{"formula": "SnS2 (tin disulfide)", "sg": "Pa-3", "xc": "PBEsol", "V/N [A^3/atom]": 21}
{"formula": "CaSrZr2O6", "sg": "Amm2", "xc": "rigid-ion Morse (force field)", "remark": "without LO-TO splitting", "maximum zone-center phonon frequency (no LO-TO splitting) [cm⁻¹]": 909}
{"formula": "HfPtSe2Te2", "case": "sheet", "xc": "LDA", "length of lattice vector a [Å]": 3.778, "lattice parameter b [Å]": 6.260, "mean NN distance [Å]": 2.582, "distance between the outermost atomic planes [Å]": 3.444, "shortest Te–neighbor distance in the first coordination shell [Å]": 2.638, "longest Te–X distance (X = first-shell neighbor) [Å]": 2.919}
{"formula": "tetragonal perovskite barium titanate", "case": "at 8 GPa", "xc": "PBEsol+U", "remark": "doubtful", "lowest zone-centre optic mode frequency (negative when imaginary) [cm⁻¹]": 189.9}